[a mean-field microkinetic model on rev-vdW-DF2 (worse than guessing on published processes)] thermal ALD of Ir on Ir(111) using sequential pulses of CpIr(CO)2, O2 and CH3OH, doses: 10 Pa for 2 s then 100 Pa for 10 s then 100 Pa for 10 s, with 5 s purges (remark: this model missed its lab check; the precursor already loosens a ligand as it lands; the model has no sink for the precursor's carbon, so any that stays limits growth; no sign that the precursor is stable; rests on which adsorbates are assumed to crowd each other; the precursor may go on decomposing, so the real window may end far lower; the film may be impure; by-products leave only because the model's crowding weakens their binding; near this end, the outcome rests on a by-product's vapour pressure, which is very unsure; near this end, etching may be this functional's error): ALD process window, max. temperature (50–400 °C scanned) = 325 °C
[a mean-field microkinetic model on rev-vdW-DF2 (worse than guessing on published processes)] thermal ALD of Rh on Rh(111) from [RhCl(CO)2]2, then B2H6, doses: 10 Pa for 2 s then 100 Pa for 10 s, with 5 s purges (remark: this model missed its lab check; the model has no sink for the precursor's carbon, so any that stays limits growth; no sign that the precursor is stable; saturation is unsure, as dense layers rebuild the surface; the film may be impure): ALD process window, max. temperature (50–400 °C scanned) = 150 °C
[a mean-field microkinetic model on r²SCAN+rVV10//rev-vdW-DF2 (worse than guessing on published processes)] thermal ALD of Ru on Ru(10-11) from Ru(tmm)(CO)3, then NH3, doses: 10 Pa for 2 s then 100 Pa for 10 s, with 5 s purges, tmm: trimethylenemethane (remark: this model missed its lab check; the model has no sink for the precursor's carbon, so any that stays limits growth; no sign that the precursor is stable): ALD process window, max. temperature (50–400 °C scanned) = 400 °C